Calculated properties

optB88-vdW//rev-vdW-DF2 gives monatomic hydrogen adsorbed on the (211) facet of Rh after adsorption of ethyl-Cp groups to an areal density of 1.7 nm⁻² (supercell area of 1.78 nm²) (remark: the same calculation in rev-vdW-DF2 missed its lab check on clean surfaces) an E_form (ref. H2(g)) of -0.45 eV. r²SCAN on HSE06 geometries gives Ca on Ga's site next to Fe on Ga's site in wurtzite GaN (P63mc) (charge 0, spin 2, about Cs symmetry, nucleus: Ga with 4 N at 1.92 to 1.96 Å, 3.25 Å from the atom with the most spin, mean of 2 alike) (remark: the sign means little, as η is near 1) a ⁶⁹Ga quadrupole coupling constant of 13.3 MHz. ωB97X-D3(BJ) gives the product complex of the gas-phase ligand exchange Ga(C2H5)(CH3)2 + Zn(C2H5)2 → Ga(C2H5)2(CH3) + Zn(C2H5)(CH3) (singlet) a molar entropy at 298 K and 1 bar referenced to the isolated reactants of -192.9 J/(mol K) and an overall charge on the first reactant's atoms by Hirshfeld (stockholder) partitioning of -0.09 e. rev-vdW-DF2 predicts that the reaction SiH2Cl2* → SiHCl2* + H* on Si-terminated NbSi2(10-12) precovered with 13.7 Si per nm² (1.53 nm² cell) (remark: the layer has a lower arrangement that the search missed; the surface itself rearranges) has a Si-H separation at the saddle point for the dissociating bond of 1.67 Å, a magnitude of the TS imaginary frequency with the slab atoms held fixed of 103 cm⁻¹, a net Bader charge of the adsorbate at the transition state of -0.34 e and a ZPVE correction to the forward barrier height of -0.08 eV. RPBE//r²SCAN+rVV10 gives the etch step Br2(g) → Br (held as an anion, near the surface but with no covalent bond to it) + Br (on a further Si and a further Si), with the surface's Si-Si parted (the first reaction of Br2 near the Si-Si back bond of (*Si)2(*SiH)SiBr) on Si(100)(2×1) with two H atoms per dimer (one on each Si) (cell area 1.18 nm²) (remark: r2SCAN+rVV10 missed its lab check on barriers; another bond may react more easily) an E_a (from the adsorbed state) of 0.52 eV, an E(TS) − E(separated reactants) of 0.63 eV, a back-reaction barrier of -0.09 eV and an effective activation energy E_a,eff (greatest rise from any state to any later state) of 0.71 eV. transition-state theory on RPBE//r²SCAN+rVV10 gives the etch step (*Ge)2GeF2 + HF(g) + H2O(g) → (*Ge)GeF3 + *GeH + H2O(g) (HF breaking the Ge-Ge back bond, with H2O as the proton's relay; once the site has reacted with 1 HF) on slab of Ge(111) whose top-layer atoms are each capped with one H (cell area 1.25 nm²) (remark: r2SCAN+rVV10 missed its lab check on barriers; a lower path may exist) a log10 k (k in s⁻¹, reaction from the adsorbed state, 25 °C) of -24.3, a log10 k (k in s⁻¹, reaction from the adsorbed state, 250 °C) of -9.0 and a log10 k (k in s⁻¹, reaction from the adsorbed state, 600 °C) of -0.9. r²SCAN gives a C_Al center in aluminum nitride (total magnetic moment 1 μB for q = +2 and 0 μB for q = +1) (remark: one vibration describes it poorly; one charge would lose its carrier to a band; from an extrapolated curve; such values missed their lab check) a S_HR in charge state +2, from the geometry of charge state +1 of 36. RPBE gives the symmetric [1-10] tilt boundary Σ19 (116) with O solute in its core in body-centred cubic W (solute coverage 1.62 atoms/nm²) (remark: the same calculation in r2SCAN missed its lab check) a ΔE_seg of the lowest-energy segregation site vs. the most stable bulk W site (negative = favourable) of -3.33 eV. r²SCAN molecular dynamics predicts that the recoil ejection of Sr from the surface of bare tetragonal SrTiO3(001), TiO2-ended (kick along the outward normal to the Sr atom, which has 12 Sr-O bonds to the surface and lies 1.85 Å below the highest atom, 1.21 nm² cell at 0 K, one trajectory after a recoil of 21.69 eV) has a ΔPE at 139.5 fs of 15.95 eV, a ΔPE at 160.5 fs of 15.49 eV and a ΔPE at 184.5 fs of 14.79 eV. HSE06 ΔSCF gives an O atom (bonded to 3 Al at 1.73 to 1.87 Å; 2.7 Å from the defect's centre; 5.7 Å into the amorphous Al2O3 from the interface) at an O vacancy (charge 0; 4.2 Å into the amorphous Al2O3 from the interface) in a stack of amorphous Al2O3 capped with amorphous ZrO2 (remark: atoms' shifts narrowly missed their lab check; one small model of the interface; includes this model's interface dipole) a ΔE_B(O 1s) referenced to the average line position inside the a-ZrO2 layer without the defect of 0.64 eV. r²SCAN gives an N vacancy near the pseudomorphic Al0.25Ga0.75N/GaN(0001) interface (4.2 Å into the GaN from interface 1, the Ga face, (0001), of GaN against Al0.25Ga0.75N, total charge +1, reaction: the N vacancy + H2 → 2 H on its cations) (remark: one path at one site in one model; only H's modes are counted; not checked against measurements) a vibrational zero-point term in the forward activation barrier for ¹H of -0.096 eV, a ZPE correction to the forward barrier (D) of -0.068 eV, a change in reverse barrier height due to zero-point energy, H case of -0.032 eV, a zero-point energy correction to the reverse barrier for deuterium of -0.023 eV, a zero-point energy contribution to ΔE of reaction, with hydrogen of -0.064 eV and a ZPE(final state) − ZPE(initial state), D isotope of -0.045 eV. r²SCAN gives a Ga atom (bonded to 4 O at 1.81 to 1.85 Å) in amorphous In-Ga mixed oxide with a molar In-to-Ga ratio of 1:5 (quenched, defect-free, sample ID 8) (remark: such values missed their lab check; a learned potential made the glass; the sign means little, as η is near 1) a C_Q(⁷¹Ga) of 6.1 MHz and an EFG asymmetry parameter η of 0.90. DD-PBE0 on HSE06 geometries predicts that Sn on Hf's site next to W on Hf's site in monoclinic HfO2 (P21/c) (charge -2, spin 1, about C1 symmetry, nucleus: Sn with 4 O at 2.16 to 2.47 Å, part of the defect, 3.25 Å from the atom with the most spin) (remark: the isotropic part lacks core polarization) has an isotropic component of the tin-119 hyperfine tensor of 12.7 MHz and an anisotropic part (A∥ − a)/2 of the ¹¹⁹Sn hyperfine interaction of -4.07 MHz. HSE06 on r²SCAN geometries gives an In atom (bonded to 5 O; to 6 O without the defect; 2.39 Å from the defect) at an O vacancy with one H 3.4 Å away (charge -1; as H on metal; the missing O was bonded to 3 In and 1 Zn; the metals nearest to the vacant site are In at 1.7 Å, In at 2.0 Å, In at 2.4 Å, In at 2.5 Å and Zn at 3.7 Å) in amorphous In-Zn oxide (In:Zn = 5:1) (remark: such values missed their lab check, which had only other elements; a learned potential made the glass; the structure isn't a minimum in HSE06; it may ionize in a larger cell; metals trap two of the electrons, and in HSE06 such forms are almost never as stable as charge +1) a C_Q(¹¹⁵In) of 333 MHz. r²SCAN+rVV10 gives the band of the C-O stretch of CO bonded to Mo (the higher in wavenumber of 2 such; one mode per cell) at the reacting site after the step Mo(CO)6 → Mo(CO)5* + CO* on bare Cu(111) (0.9 nm² cell) (remark: not checked against measurements; the product may have lower forms) an absolute IR intensity A per cell (E-field perpendicular to the surface) of 670 km/mol. r²SCAN gives an O atom (bonded to 2 In and 1 Ga; 3.86 Å from the defect) at an O vacancy holding one H (charge -1; as H on metal; the missing O was bonded to 4 In; nearest metals In at 1.7 Å, In at 1.9 Å, In at 2.6 Å, In at 2.6 Å and In at 4.0 Å) in amorphous In-Ga-Zn oxide (In:Ga:Zn = 10:1:1) (remark: not checked against measurements; a learned potential made the glass; it may ionize in a larger cell; metals trap two of the electrons, and in HSE06 such forms are almost never as stable as charge +1; without the cell's charged background, about 0.2 eV higher per unit of positive charge; with the core hole its sign may differ) an initial-state O 1s core-level binding energy shift relative to the O average in the defect-free film of -0.19 eV and an initial-state O 1s core-level binding energy shift relative to the same atom in the defect-free structure of -0.14 eV. r²SCAN gives BAs (F-43m) (in uniaxial strain normal to (100), lateral lattice held) a volume change at 18% tensile strain of 18.0 %, a volume change at 21% tensile strain of 21.0 %, a volume change at 24% tensile strain of 24.0 %, a volume change at 27% tensile strain of 27.0 %, a volume change at 30% tensile strain of 30.0 % and a volume change at 33% tensile strain of 33.0 %. r²SCAN+rVV10 gives a surface O atom (bonded to Si, and to Sn of the adsorbate; 0.4 Å below the adsorbate-free surface's top heavy atom) beside the adsorbed product of the step O-H* + Sn(tBu)(NMe2)3 → O-Sn(tBu)(NMe2)2* + HNMe2 on OH-terminated α-cristobalite SiO2(101) bearing 4.9 single Si–OH groups per square nanometer (adsorbed at a surface density of 0.61 × 10¹⁴ per cm²) (remark: the product may have lower forms) a length of the O–Si bond of 1.60 Å and a d(O–Sn_ads) of 1.97 Å. r²SCAN+rVV10 on rev-vdW-DF2 geometries predicts that an ordered monolayer of the thiol C6H6S (R-SH → RS* + ½ H2, R = phenyl) on bare θ-TaN(0001), Ta termination (packing density 4.48 molecules/nm², 2 per supercell) (remark: not checked against measurements; the uncoated surface has a lower, rebuilt form; a ring has leant over, and binds through its carbons) has a reaction energy per molecule relative to the uncoated surface and gas-phase molecules (negative = favorable) of -3.66 eV. r²SCAN predicts that a Zn atom (bonded to 4 O; 3.83 Å from the defect) at interstitial H (charge +1; as a hydroxyl; nearest metals Ga at 2.4 Å, Zn at 2.5 Å, Zn at 2.6 Å, Ga at 2.8 Å and Ga at 3.1 Å) in amorphous Ga-Zn oxide (Ga:Zn = 2:1) (remark: such values missed their lab check; a learned potential made the glass) has a ⁶⁷Zn NMR quadrupolar coupling parameter C_Q of -14.7 MHz and an EFG asymmetry parameter η of 0.67. RPBE on r²SCAN geometries predicts that Ge migration by the interstitial mechanism in Ta2C (P-3m1) (remark: not checked against measurements) has a migration barrier within the (001) plane of 3.24 eV, an upper limit on the migration energy for diffusion in all three dimensions of 4.30 eV, a highest saddle-point energy along the Ge diffusion path relative to bulk Ge of 8.04 eV, an energy cost of the true interstitial over the most stable form, where it replaces a host atom on its site of 0.20 eV and a migration barrier for purely interstitial diffusion, without occupying a host lattice site of 3.04 eV. HISS gives a C_O center in m-zirconia (on O bonded to 3 Zr at 2.09 Å on average, magnetization 1 μB per cell at charge +3 and 2 μB per cell at charge +2) (remark: it has rearranged away from the named sites; one charge is never the lowest (negative U); the spin is unsure; one vibration describes it poorly; from an extrapolated curve; such values missed their lab check) a S_HR in charge state +2, from the geometry of charge state +3 of 110. rev-vdW-DF2 gives interstitial fluorine just below the molybdenum (110) surface (F coverage 10.7 atoms/nm² (6 per cell), most weakly bound atom at its most stable site 2.15–4.3 Å below the surface, the rest staying adsorbed) (remark: this method missed its lab check on pure metals) an E_rel with respect to F_ads of 4.63 eV. transition-state theory with Eckart tunneling on PBE0-D3(BJ)//ωB97X-D3(BJ) predicts that the gas-phase abstraction Ir(EtCp)(CO)2 + H → Ir(cyclo[C(CH2CH2)CHCHCHCH])(CO)2 + H2 (remark: not checked against measurements) has a decadic logarithm of the reaction rate constant in cm³ per molecule per second at 100 °C in the high-pressure limit of -14.5, a decadic logarithm of the reaction rate constant in cm³ per molecule per second at 200 °C in the high-pressure limit of -13.8, a decadic logarithm of the reaction rate constant in cm³ per molecule per second at 300 °C in the high-pressure limit of -13.3 and a decadic logarithm of the reaction rate constant in cm³ per molecule per second at 400 °C in the high-pressure limit of -12.9. DD-PBE0 on HSE06 geometries predicts that Hf on Al's site next to a vacancy of O in α-Al2O3 (R-3c) (charge 0, spin 1/2, about C1 symmetry, nucleus: O with 4 Al at 1.86 to 2.02 Å, 3.01 Å from the atom with the most spin) has a ¹⁷O isotropic hyperfine coupling constant of -30.7 MHz, an A_dip(¹⁷O) (A∥ = A_iso + 2A_dip) of -3.81 MHz, a quadrupolar coupling constant χ of oxygen-17 of 2.61 MHz and a spin density integrated over the atom's Voronoi cell of 0.029 electrons. LAK on r²SCAN geometries gives a Zn atom (bonded to 4 O; 2.93 Å from the defect) at an O vacancy holding two H (charge 0; as two H on metals; the missing O was bonded to 3 Ga; nearest metals Ga at 1.8 Å, Ga at 2.1 Å, Ga at 2.2 Å, Ga at 3.1 Å and Zn at 3.4 Å) in amorphous Ga-Zn oxide (Ga:Zn = 5:1) (remark: such values missed their lab check; a learned potential made the glass) a ⁶⁷Zn NMR quadrupolar coupling parameter C_Q of -17.6 MHz. a mean-field microkinetic model on RPBE//rev-vdW-DF2 (worse than guessing on published processes) predicts that AB-type thermal Ru ALD on Ru(10-11) (A = Ru(EtPh)(chd), B = O3) (doses: 10 Pa for 2 s then 100 Pa for 10 s, with 5 s purges, PhEt: ethylbenzene, chd: 1,3-cyclohexadiene) (remark: this model missed its lab check; the model has no sink for the precursor's carbon, so any that stays limits growth; saturation is unsure, as dense layers rebuild the surface; etching; that may be false, as this functional puts deposition too far uphill) has a net Ru GPC at 300 °C of -0.21 atoms/nm². rev-vdW-DF2 predicts that an ordered monolayer of the aminosilane C16H21NSi (O-H* + R-SiMe2(NMe2) → O-SiMe2R* + HNMe2, R = biphenyl-4-yl) on 4H-SiC (0001) bearing a single OH on each uppermost Si atom (packing density 2.04 molecules/nm², 1 per supercell) (remark: this kind of calculation missed its lab check; on the hexagonally stacked one of this polytype's two terraces; such changes were mostly too negative; the uncoated slab has two close forms, which differ in work function; the reference surface relaxed to a lower form) has a work function change upon coating (vacuum level shift, no band bending) of -0.48 eV. r²SCAN gives the (N_O–B_Si) defect complex in zircon-type hafnium silicate (ground-state configuration in each charge state) (remark: the pair may not be bound; not checked against measurements) a P_min (q = -2, E_F at VBM), lowest principal value of the elastic dipole tensor P_ij (P > 0 for expansion) of -3.9 eV, a middle of the three eigenvalues of the elastic dipole P, charge state q = -2, Fermi level pinned at the VBM, P > 0 for expansion of -2.8 eV and a highest principal component of the elastic dipole tensor, P_max (charge state -2, Fermi level at the valence band maximum, positive for expansion of the host) of -1.7 eV. HSE06-D3(BJ)//r²SCAN+rVV10 predicts that the reaction Hf* + 4 F* + en(g) → Hf vacancy + HfF4(en)(g) (en = ethylenediamine) at a top Hf atom (originally bonded to 6 F) on (100) HfF4 (1.52 nm² supercell) (remark: not checked against measurements) has an overall reaction energy per removed atom of 1.35 eV. r²SCAN predicts that a Ga atom (bonded to 5 O at 1.84 to 2.18 Å) in amorphous In-Ga mixed oxide with a molar In-to-Ga ratio of 1:1 (quenched, defect-free, sample ID 8) (remark: such values missed their lab check; a learned potential made the glass) has a C_Q(⁷¹Ga) of 15.6 MHz and an EFG asymmetry parameter η of 0.39. ωB97X-D3(BJ) predicts that the gas-phase ligand-exchange reaction SnCl4 + SiH(CH3)3 → SnHCl3 + SiCl(CH3)3 has a Δ_rS(298 K, 1 bar) of 11.2 J/(mol K) and a change in zero-point energy on reaction of -1.6 kJ mol⁻¹.